Calculated properties

r2SCAN ΔSCF run on zinc-blende ZnSe, P incorporated on the Se sublattice (P_Se), charge -1, atom: Se with 4 Zn at 2.44 to 2.50 Å, 4.0 Å from the defect (remark: such values missed their lab check, which had only other elements) finished: binding-energy shift of the Se 3d photoemission peak from its position in the defect-free material = -0.40 eV, initial-state component of the selenium 3d XPS chemical shift, referenced to the defect-free host = -0.39 eV, final-state relaxation contribution to the Se 3d BE shift from the perfect-lattice value = -0.01 eV